r²SCAN predicts that ordered Hf0.5Ti0.5Au3 (space group C2/m) has a plasma frequency of 3.67 eV, a root mean square (RMS) electron velocity on the Fermi surface of 4.73 ×10⁵ m/s, a resistivity–mean free path product (ρλ) of 18.2 ×10⁻¹⁶ Ω m², a smallest intraband plasma frequency of 2.90 eV, a highest plasma frequency ω_p in any direction of 4.32 eV and a ρλ product along the best axis of 13.0 ×10⁻¹⁶ Ω m². r²SCAN gives La5In2Ga (space group Pbam) a per-atom electron population of the occupied In(5p) states of 2.1, a mean energy of the filled indium 5p states measured from the Fermi level of -1.15 eV, a per-atom electron population of the occupied Ga(4s) states of 1.2, a mean energy of the filled gallium 4s states measured from the Fermi level of -5.89 eV, a per-atom electron population of the occupied Ga(4p) states of 2.0 and a mean energy of the filled gallium 4p states measured from the Fermi level of -1.39 eV. r2SCAN+U shifted to the HSE06 gap gives FeInIrO6 (space group P-31c) a calculated absorption onset relative to the band gap of 0.01 eV, a direct absorption edge (α = 10 μm⁻¹) of 1.49 eV, an α_dir(589 nm) of 54 per μm and a limiting efficiency of a 0.5-micrometre-thick solar cell based on the direct absorption spectrum of 32.6 %. r²SCAN predicts that ordered Sr0.5Ca1.5Au (space group C2/m) has a density of states at the Fermi level of 0.67 per eV per atom. r²SCAN gives Ta4Nb5 (space group I4/mmm) a mean atomic volume of 18.0 Å3/atom. r²SCAN gives FeNi2Cu (space group Pmmm) a Bader volume averaged over Fe sites of 10.5 Å³, a Bader volume averaged over Ni sites of 11.4 Å³ and a Bader volume averaged over Cu sites of 11.0 Å³. r²SCAN predicts that La2WO6 (space group P2_12_12_1) has an energy separation between the two highest valence bands of 0.00 eV. r²SCAN gives Sc4RhAgAu2 (space group R-3m) a reflectance trough wavelength of 500 nm and a dip reflectance of 29 %. r²SCAN gives VPd6Ag (space group P4/mmm) a logarithmic derivative of the magnetic moment with respect to volume of 2.62 and a bulk modulus of 170 GPa. r²SCAN predicts that Pu(TeO3)2 (space group P2_1/c) has a shear modulus G of 30.2 GPa, a Young's modulus of elasticity of 74.8 GPa, a Poisson's ratio of 0.24, a crystal density of 7.18 g/cm³, a bulk modulus of 45.3 GPa and a universal elastic anisotropy (A_U) of 0.63. r²SCAN gives ScMg (space group Pmmn) a plasma frequency of 2.76 eV, a root mean square (RMS) electron velocity on the Fermi surface of 2.62 ×10⁵ m/s, a resistivity–mean free path product (ρλ) of 19.1 ×10⁻¹⁶ Ω m², a smallest intraband plasma frequency of 1.99 eV, a highest plasma frequency ω_p in any direction of 3.28 eV and a ρλ product along the best axis of 15.7 ×10⁻¹⁶ Ω m². HSE gives CaZnCl4 (space group I41/a) a calculated bandgap of 5.96 eV. r2SCAN+U gives Ag3CrF8 (space group C222) an avg. Bader charge (Ag) of 1.10 e, an avg. Bader charge (Cr) of 2.12 e and an avg. Bader charge (F) of -0.68 e. r2SCAN+rVV10 predicts that RbTaOCl4 (space group C2) has a hole effective mass at 4° from the a axis of 1.2 m0, a m_h* (∥ b) of 5.0 m0 and a valence-band hole effective mass at an angle of 4° to the reciprocal axis c* of 5.4 m0. r²SCAN predicts that HfFeSb (space group P-62m) has a mean atomic volume of 18.2 Å3/atom. r²SCAN gives Ni5Zn2Sn (space group I4/mmm) a K_0 of 178 GPa. r2SCAN+U+rVV10 gives CoZrBr6 (space group C2/c) an electron mass parallel to the b-axis of 3.8 m0 and an effective mass of electrons along the crystallographic a axis of 11 m0. r2SCAN+SOC gives Na3FeH7 (space group P4_2/mnm) a r2SCAN gap with SOC of 2.09 eV. r2SCAN+rVV10 gives Ag2InGaTe2Se2 (space group C2) a second-order elastic constant C46 of 0.0 GPa. r2SCAN+rVV10 predicts that LaInSb2 (space group P4/mmm) has a L* value of 82, a CIELAB a* of 3, a b* value of 5 and a metric chroma C*_ab of 6. r²SCAN gives La3Rh2AgIn3 (space group P-62m) an Im ε_inter at ħω = 0.5 eV of 60, an Im ε_inter at ħω = 0.75 eV of 37, an Im ε_inter at ħω = 1 eV of 27, an Im ε_inter at ħω = 1.25 eV of 25, an Im ε_inter at ħω = 1.5 eV of 28 and an Im ε_inter at ħω = 2 eV of 20. r²SCAN predicts that BaCuGe3 (space group I4mm) has a K_0 of 66 GPa. r²SCAN gives Hf2V3Ru (space group P63/mmc) a formation energy of -0.32 eV per atom. r2SCAN+rVV10 gives As (space group P-3m1) an avg. Bader charge (As) of 0.00 e.